* methylated amorphous SiO2 (a model of SiOCH), with 2.8 Si-CH3 and 1.4 OH per nm², ethanethiol adsorbed, 1.45 nm² cell, gas at 10 Pa: transition-state theory on ωB97M-V//r2SCAN+rVV10 (remark: not checked against measurements; one patch of a glass that a learned potential made; the slab may have a lower form) log₁₀ of the equilibrium fractional surface coverage of the undissociated molecule at 250 °C, reactions excluded -6.6